Simulation summary

Crystal; Symmetry; Method; Result
Ti5TaNb2; Cm; r2SCAN; "interband contribution to ε_2 at 3 eV 19; interband contribution to ε_2 at 5 eV 9.4"
PrAuSn; P63/mmc; r2SCAN; "interband contribution to ε_2 at 3 eV 12; interband contribution to ε_2 at 5 eV 9.2"
YNiPd2Ga4; R-3m; r2SCAN; "interband contribution to ε_2 at 3 eV 11; interband contribution to ε_2 at 5 eV 6.6"
Pd7Al2Sn; I4/mmm; r2SCAN; "interband contribution to ε_2 at 0.5 eV 99; interband contribution to ε_2 at 0.75 eV 55; interband contribution to ε_2 at 1 eV 50; interband contribution to ε_2 at 1.25 eV 37; interband contribution to ε_2 at 1.5 eV 26; interband contribution to ε_2 at 2 eV 16"
Y2PtAl3; P63/mmc; r2SCAN; "interband contribution to ε_2 at 3 eV 13; interband contribution to ε_2 at 5 eV 9.1"
La2Sc2CBi2; I4/mmm; r²SCAN+rVV10; "interband contribution to ε_2 at 3 eV 12; interband contribution to ε_2 at 5 eV 10"
LaMgZnGe2; I-4m2; r2SCAN; "interband contribution to ε_2 at 3 eV 16; interband contribution to ε_2 at 5 eV 9.5"
Zn5Ga3; I-4m2; r2SCAN; "interband contribution to ε_2 at 0.5 eV 215; interband contribution to ε_2 at 0.75 eV 72; interband contribution to ε_2 at 1 eV 34; interband contribution to ε_2 at 1.25 eV 22; interband contribution to ε_2 at 1.5 eV 21; interband contribution to ε_2 at 2 eV 21"
Ti2TaC3; Pnma; r2SCAN; "interband contribution to ε_2 at 0.5 eV 13; interband contribution to ε_2 at 0.75 eV 8.1; interband contribution to ε_2 at 1 eV 7.4; interband contribution to ε_2 at 1.25 eV 7.2; interband contribution to ε_2 at 1.5 eV 7.3; interband contribution to ε_2 at 2 eV 8.6"
Ba2CuAuP2; P-6m2; r²SCAN+rVV10; "interband contribution to ε_2 at 3 eV 8.5; interband contribution to ε_2 at 5 eV 6.6"
Ni12SiSb3; P4/mmm; r2SCAN; "interband contribution to ε_2 at 3 eV 9.0; interband contribution to ε_2 at 5 eV 8.4"
SrSn2As2; R-3m; r²SCAN+rVV10; "interband contribution to ε_2 at 0.5 eV 3.4; interband contribution to ε_2 at 0.75 eV 5.6; interband contribution to ε_2 at 1 eV 8.3; interband contribution to ε_2 at 1.25 eV 13; interband contribution to ε_2 at 1.5 eV 15; interband contribution to ε_2 at 2 eV 14"
Cu2ScTe3; C2/m; r²SCAN+rVV10; "interband contribution to ε_2 at 3 eV 8.5; interband contribution to ε_2 at 5 eV 7.6"
CaPt4Al6; P-6m2; r2SCAN; "interband contribution to ε_2 at 0.5 eV 70; interband contribution to ε_2 at 0.75 eV 62; interband contribution to ε_2 at 1 eV 62; interband contribution to ε_2 at 1.25 eV 38; interband contribution to ε_2 at 1.5 eV 18; interband contribution to ε_2 at 2 eV 9.3"
Ta3Ni2Si; Fd-3m; r2SCAN; "interband contribution to ε_2 at 3 eV 16; interband contribution to ε_2 at 5 eV 11"
Zr4CuAl; I422; r2SCAN; "interband contribution to ε_2 at 3 eV 13; interband contribution to ε_2 at 5 eV 7.6"
GaSnO2; R-3m; r2SCAN; "interband contribution to ε_2 at 0.5 eV 13; interband contribution to ε_2 at 0.75 eV 5.0; interband contribution to ε_2 at 1 eV 2.0; interband contribution to ε_2 at 1.25 eV 1.2; interband contribution to ε_2 at 1.5 eV 1.0; interband contribution to ε_2 at 2 eV 0.59"
Sc4Ni2CuAg; R-3m; r2SCAN; "interband contribution to ε_2 at 0.5 eV 46; interband contribution to ε_2 at 0.75 eV 18; interband contribution to ε_2 at 1 eV 8.6; interband contribution to ε_2 at 1.25 eV 4.7; interband contribution to ε_2 at 1.5 eV 4.9; interband contribution to ε_2 at 2 eV 8.4"
CaY3Te4; Cmmm; r²SCAN+rVV10; "interband contribution to ε_2 at 3 eV 2.2; interband contribution to ε_2 at 5 eV 9.1"
Hf2Co2Ga; Immm; r2SCAN; "interband contribution to ε_2 at 3 eV 15; interband contribution to ε_2 at 5 eV 9.4"
Y6AsTe5; C2/m; r²SCAN+rVV10; "interband contribution to ε_2 at 3 eV 3.0; interband contribution to ε_2 at 5 eV 9.5"
La2RhSi; Amm2; r2SCAN; "interband contribution to ε_2 at 3 eV 12; interband contribution to ε_2 at 5 eV 7.9"
Sr3Mg2Sn4; C2/m; r2SCAN; "interband contribution to ε_2 at 0.5 eV 6.7; interband contribution to ε_2 at 0.75 eV 7.0; interband contribution to ε_2 at 1 eV 9.3; interband contribution to ε_2 at 1.25 eV 10; interband contribution to ε_2 at 1.5 eV 14; interband contribution to ε_2 at 2 eV 22"
Ti3Ta3Ge4; Amm2; r2SCAN; "interband contribution to ε_2 at 0.5 eV 65; interband contribution to ε_2 at 0.75 eV 49; interband contribution to ε_2 at 1 eV 39; interband contribution to ε_2 at 1.25 eV 31; interband contribution to ε_2 at 1.5 eV 26; interband contribution to ε_2 at 2 eV 19"